Computed values

Crystal & Space group & Case & Theory & Remark & Result & measured \\
\hline
PtNO2F6 & Cmmm & - & HSE06+D3(BJ) & doubtful: it relaxed to a cell whose proportions differ from the given one's by over 8% & volume 13.9 Å³ per atom & - \\
InNbO4 & P21212 & - & revTPSS & doubtful: it includes the strain energy of another functional's geometry & formation energy -2.14 eV per atom & - \\
TiSiO4 & Pnc2 & - & r2SCAN & - & lowest optical phonon at the zone centre (negative if imaginary) 177.8 cm⁻¹; mean electronic relative permittivity 5.153; long-wavelength refractive index (mean over directions) 2.270 & - \\
cubic perovskite SrFeO3 & Pm-3m & +4.5% uniaxial deformation along [001] & r2SCAN & - & density 5.555 g/cm³; mean distance to the nearest neighbour 2.070 Å; shortest distance from Fe to its first shell of neighbours 1.891 Å; longest distance from Fe to its first shell of neighbours 2.000 Å; mean transverse strain -1.169 % & unstrained SrFeO3 (perovskite, Pm-3m): density 5.488 g/cm³ (from unit-cell volume) \\
W3Rh2Pt & P4/mmm & - & r2SCAN & - & resistivity from phonons at 300 K (in the basal plane) 10.97 μΩ cm; resistivity from phonons at 300 K (along c) 16.73 μΩ cm; electron-phonon coupling constant λ 0.333; electrons' mean free path at 300 K 11.39 nm & - \\
InGaSSe2 & Cc & - & r2SCAN & - & highest zone-centre vibration of the computed cell 380.7 cm⁻¹; energy of mixing from Ga2SSe2 and In2SSe2 in the Imm2 structure -2.061 meV/atom & - \\
Sn2Ta2O7 & C2/m & - & PBEsol & - & computed band gap 1.70 eV & - \\
K2MoF5 & P4/mmm & - & TPSS & not the ground state; doubtful & mean electron effective mass 3.05 electron masses & - \\
CaBi2SO3 & Cm & - & SevenNet-0 (machine-learned potential) & - & volume 21.4 Å³ per atom & - \\
BaMn2P2O & P4/mmm & - & AM05 & - & computed band gap 0.00 eV & - \\
Fe3GeAl2 & P4/mmm & - & HSE06 & doubtful: the cell isn't fully relaxed & computed band gap 0.00 eV & - \\
ordered Cs1.5Rb0.5PdSe2 & C2 & - & vdW-DF3-opt2 & doubtful & mean electron effective mass 0.86 electron masses & - \\